DFT results

the sodium mercury oxide Na2HgO2 [I4/mmm] was studied in HSE06@PBE, where its calculated smallest direct gap equals 3.279 eV. the tin nitride Sn3N4 [I-43d] was studied in DFT-LDA, where its shear modulus (Hill average) equals 33.11 GPa, its Young's modulus (Hill average) equals 86.77 GPa, its elastic constant C11 equals 92.23 GPa, its elastic constant C12 equals 68.18 GPa and its elastic constant C44 equals 63.36 GPa. In the lab, Sn3N4 (γ, spinel, Fd-3m) shows a shear modulus of 64 GPa (nanoindentation).